With HSE06, we obtain for Sc<sub>4</sub>Y<sub>4</sub>As<sub>4</sub>BiSb<sub>3</sub> (space group R3m, rhombohedral) an energy of mixing from ScYAsSb and ScYAsBi in the R3m structure of 0.892 meV/atom.